DFT results

CCSD(T) with measured sublimation enthalpies gives the reaction AlH3(N(CH3)3)(g) + IrF6(g) → Ir(s) + AlF3(g) + N(CH3)3(g) + 3 HF(g) a ΔH_rxn(298 K) of -11.71 eV.
rev-vdW-DF2//r2SCAN+rVV10 gives pentakis(dimethylamido)tantalum adsorbed on a full inhibitor layer of acetic acid (bound by AcOH → C2H3O2* + ½ H2; 7.6 per nm²), less one molecule per cell, on Ru (0001), bare (1.57 nm² surface unit cell) (remark: not checked against measurements) a non-dissociative adsorption energy (negative if bound) of -0.52 eV.
r²SCAN gives polar orthorhombic (Pca21) HfO2 with Gd on 6.25% of the cation sites and F on 3.12% of the anion sites (zero stress, one Hf30Gd2O62F2 special quasirandom structure (SQS)) (remark: not checked against measurements) a lattice parameter a of 5.272 Å, a cell parameter b of 5.059 Å and a c lattice parameter of 5.090 Å.
r2SCAN-D4/SMD//B3LYP-D4 predicts that the aqueous cleavage of the Si-O bond of Si(CH3)3-OSi(OH)3 (a cluster model of a silylated oxide or low-k film) by water (helped by H2PO4⁻) (extra explicit H2O: 3, etchant: 1 mol/L, pathway: direct, no adduct) (remark: this method missed its lab check) has a ΔG‡(25 °C, largest rise from reactants or any earlier minimum) of 109.1 kJ/mol and a log10 of the per-bond transition state theory rate in s⁻¹ at 25 °C in 1 M etchant of -6.3.
HSE06 (partly with r2SCAN force constants) + T-matrix and Boltzmann transport gives the O_i defect in c-BN (net charge +1, 1 unpaired e⁻, 1E20 defects/cc, free-carrier scattering omitted) (remark: the same calculation in r2SCAN missed its lab check on dopants that give free carriers; the defect's scattering is probably a little low; leaves out scattering by the defect's spin or reorientation; from a small supercell, whose images affect the defect strongly) a ⟨τ_ph-def⁻¹⟩ at 3 THz (IFC perturbation only) of 0.081 ns⁻¹, a ⟨τ_ph-def⁻¹⟩ at 4 THz (IFC perturbation only) of 0.28 ns⁻¹, a ⟨τ_ph-def⁻¹⟩ at 6 THz (IFC perturbation only) of 1.7 ns⁻¹, a ⟨τ_ph-def⁻¹⟩ at 8 THz (IFC perturbation only) of 7.5 ns⁻¹, a ⟨τ_ph-def⁻¹⟩ at 12 THz (IFC perturbation only) of 82 ns⁻¹ and a ⟨τ_ph-def⁻¹⟩ at 16 THz (IFC perturbation only) of 84 ns⁻¹.
transition-state theory on r2SCAN+rVV10 predicts that the reaction Ru(EtCp)* + H2 → RuH* + EtCpH on amorphous TiO2 with 4.1 OH per nm², carrying the product of O-H* + Ru(EtCp)2 → O-Ru(EtCp)* + EtCpH (1.46 nm² cell, gas at 10 Pa) (remark: not checked against measurements; a lower path may exist; includes a rearrangement of the surface; one patch of a glass that a learned potential made; the adsorbed molecule has a nearly broken bond; the saddle may be that of another motion; with estimated vibrations) has a log10 of the prefactor of the reaction from the adsorbed state in s⁻¹ at 250 °C of 13.0 and a log10(k/s⁻¹) from the adsorbed state at 250 °C of -25.1.
GGA-PBEsol predicts that LaScO3 perovskite ((001)-oriented film under 0% biaxial strain, Pnma phase, pseudocubic axes with a ≤ b) (remark: not checked against measurements) has a lattice parameter a of 4.027 Å, a unit-cell edge length b of 4.027 Å, a unit cell parameter c of 4.030 Å, a volume per f.u. of 65.34 Å3, an average cation–anion–cation bond angle between linked octahedra of 148.0 degrees and a greatest deviation of any interaxial angle from 90° of 1.3 degrees.
r2SCAN-D4//ωB97X-D3(BJ) gives the gas-phase reaction HfCpCl3 + Si(OH)(CH3)(OSiH3)2 → Hf(OSi(CH3)(OSiH3)2)CpCl2 + HCl (second reactant: a molecular model of a silanol beside a methyl; surface modeled: a low-k organosilicate) (remark: not checked against measurements; the saddle lies below the separated products) an activation enthalpy ΔH‡ at 298 K for the singlet pathway from isolated reactants of -12.7 kJ/mol.
r2SCAN+rVV10 predicts that the reaction O-H* + HfI4 → O-HfI3* + HI at a full inhibitor layer of acetic acid (bound by AcOH + OH* → C2H3O2* + H2O; 3.4 per nm²), less one molecule per cell, on amorphous SiO2 film surface with an areal OH density of 4.1/nm² (1.45 nm² surface unit cell) (remark: not checked against measurements; one patch of a glass that a learned potential made; the separated products may be too high; the slab has a lower form) has a reaction energy from the separated reactants to the separated products of -0.85 eV.
r²SCAN gives a Zn atom (bonded to 4 O; 3.29 Å from the defect) at interstitial H (charge +1; as a hydroxyl; nearest metals Ga at 2.3 Å, In at 2.8 Å, In at 2.9 Å, In at 3.2 Å and In at 3.3 Å) in amorphous InGaZnO4 of low density (5.53 g/cm³) (remark: not checked against measurements; a learned potential made the glass; without the cell's charged background, about 0.2 eV higher per unit of positive charge; with the core hole its sign may differ) an initial-state Zn 1s core-level binding energy shift relative to the Zn average in the defect-free film of 0.18 eV and an initial-state ΔBE(Zn 1s) vs. the same atom without the defect of 0.23 eV.
r2SCAN on r2SCAN+rVV10 geometries gives an N atom (in C4H13HfN2; bonded to 2 C and Hf) of the adsorbed product of the step O-Hf(NMe2)3* → O-HfH(NMe2)2* + MeN=CH2 (earlier: Hf(NMe2)4 binds at O-H and loses NMe2 as HNMe2) on (-111)-oriented monoclinic HfO2 after surface hydroxylation (2.3 × 10¹⁴ terminal and 2.3 × 10¹⁴ bridging OH groups/cm²) (surface concentration Γ = 0.76 nm⁻²) (remark: the product may have lower forms) a Bader effective charge of nitrogen in the ground state of -1.32 e, a net Bader charge of the core-ionized nitrogen atom, core-hole charge included of -1.21 e and a Bader electrons gained by the adsorbate upon core-hole creation (overestimates the charge transfer) of 0.22.
ωB97M-V//ωB97X-D3(BJ) predicts that the gas-phase dissociative ionization e⁻ + RhI2 → RhI + I⁺ + 2 e⁻ (remark: not checked against measurements; includes a large, rough spin-orbit shift; a ground state's spin is unsure) has a thermochemical threshold at 0 K of 12.07 eV.